crystal, symmetry, system, functional, work function [eV]
In3Se4(0 1 0) surface, C2/m, 9.9 Å film, PBEsol, 4.57
V3C(0 1 0) surface, Pnma, 9.8 Å film, LDA, 4.23